DFT results

## CaHgO2(11-20) surface (R-3m, #166), slab thickness = 7.1 Å
PBEsol results
ionization potential (IP): 4.94 eV

## SrGeN2(110) surface (I-42d, #122), slab thickness = 8.0 Å
vdW-DF-cx results
ionization potential (IP): 3.73 eV

## ferberite (iron tungstate) (P2/c, #13), (001)-oriented surface, slab thickness = 7.4 Å
r²SCAN results
ionization potential (IP): 5.62 eV

## SrSnS3(11-20) surface (R-3, #148), slab thickness = 13.6 Å
PBEsol results
ionization potential (IP): 5.91 eV

## CaPS3, selenium atom occupying a phosphorus lattice site (SeP) in a sheet, 1 out of 6
PBEsol+D3(BJ) results
remark: doubtful: the cell's symmetry or starting geometry may have kept it from a lower structure
ionization potential (IP): 5.87 eV

## SrO3 (Aea2), (010) surface, 12.9 Å film
r²SCAN results
ionization potential (IP): 4.78 eV

## tetragonal scheelite BiVO4 (I41/a), (101) surface, 4.7 Å film
r²SCAN results
ionization potential (IP): 6.90 eV

## Rb2CdSnCl6(10-10) surface (R-3, #148), slab thickness = 8.7 Å
TASK results
ionization potential (IP): 6.62 eV

## Na2ZnPH(100) surface (P21/m, #11), slab thickness = 17.9 Å
r²SCAN results
ionization potential (IP): 2.25 eV

## InSbSe3 (P3m1, #156), nanosheet, 3-layer stack
N12-SX results
remark: doubtful
ionization potential (IP): 4.54 eV

## In3GaTe2Se2 (Pm), sheet, 2 layers
rVV10 results
ionization potential (IP): 5.41 eV

## Pb2Cd2S3Te(010) surface (Cm, #8), slab thickness = 6.1 Å
PBEsol results
ionization potential (IP): 5.07 eV

## tetragonal yttrium niobate(001) surface (I41/a, #88), slab thickness = 10.9 Å
LDA results
ionization potential (IP): 7.57 eV

## K2YO6I(110) surface (Fm-3m, #225), slab thickness = 5.8 Å
HSE12 results
ionization potential (IP): 7.00 eV

## CsRbLa2O4 (P-6m2), (11-20) surface, 9.3 Å film
HSE06 results
ionization potential (IP): 3.19 eV

## Cs4TlCl5(110) surface (I4, #79), slab thickness = 15.1 Å
N12 results
ionization potential (IP): 4.86 eV